Calculated properties

With HSE06 hybrid DFT, we obtain for MoSiGe (space group P3₂12) (at 6 GPa) a calculated smallest direct gap of 1.002 eV. Calculations on InGaBP3 (space group P3m1) (+1% biaxial strain in the (0001) plane) with MN15 yield a calculated smallest direct gap of 2.453 eV. Calculations on SiBr₄ (space group I4̄2m) with DD-RSH-CAM yield a calculated smallest direct gap of 7.874 eV. With B3LYP, we obtain for In₂TeS (space group Pmn2₁) (-1% uniaxial strain along [001]) a calculated smallest direct gap of 2.267 eV. With HSE06 hybrid DFT, we obtain for Si₂CGe (space group P4̄m2) a calculated smallest direct gap of 0.398 eV. With r2SCANh, we obtain for NaS (space group P-1) a calculated smallest direct gap of 2.834 eV. With mBEEF, we obtain for Mg₂SnSiN₄ (space group I4̄) a calculated smallest direct gap of 2.944 eV. Calculations on α-AgGaO₂ (space group R3̄m) (-1% uniaxial strain along [11-20]) with HSE06 hybrid DFT yield a calculated smallest direct gap of 3.423 eV, an energy relative to the unstrained cell of 0.820 meV/atom and a uniaxial stress, positive in tension of -2.208 GPa. Experiment gives unstrained AgGaO2 (β, cristobalite structure, Pna21) a band gap of 2.18 eV. With N12-SX, we obtain for Ca₃WO₆ (space group C2/m) (-1.5% uniaxial strain along [100]) a calculated smallest direct gap of 4.853 eV. Calculations on LiNbO3 (space group P4mm) with TPSSh yield a calculated smallest direct gap of 3.683 eV. When LiNbO3 (R3c) is measured, the smallest direct gap is 3.8 eV (single crystal, optical absorption). With DFT-LDA, we obtain for shirokshinite (KNaMg₂Si₄O₁₀F₂) (-4.5% uniaxial strain along [100]) a calculated smallest direct gap of 5.209 eV. Calculations on GeSi₂ (space group I4₁/amd) (+2.4% biaxial strain in the (001) plane, other dimensions held) with HSEsol yield a calculated smallest direct gap of 0.796 eV. With DD-PBE0, we obtain for Hf₂S₃Se (space group Pm) a calculated smallest direct gap of 1.697 eV. With HSE06 hybrid DFT, we obtain for Rb₃LaCl₆ (space group R3̄) a calculated smallest direct gap of 6.600 eV. With HSE06 hybrid DFT, we obtain for Li₂NbAsO₆ (space group R3̄) a calculated smallest direct gap of 4.842 eV. Calculations on Rb₂ZrCl₂Br₄ (space group C2/m) (-1% uniaxial strain along [010]) with HSE06 hybrid DFT yield a calculated smallest direct gap of 4.029 eV.